Computed values

Ru in P6_3/mmc, #194, brittle cleavage along a (0001) sheet of Co solutes occupying Ru lattice sites, Γ_Co = 5.26 nm⁻² (1 per 3 primitive 2D cells), cell charge q = 0, cleaved between atomic planes spaced by 2.13 Å by RPBE on rescaled r²SCAN geometries (remark: the same calculation in r2SCAN missed its lab check; may be of another magnetic state) → E_seg per Co atom (bulk → relaxed cleavage surface, negative values weaken cohesion) -0.29 eV, change in relaxed work of separation ΔW_sep/W_sep,0 relative to the pure crystal -4.9 %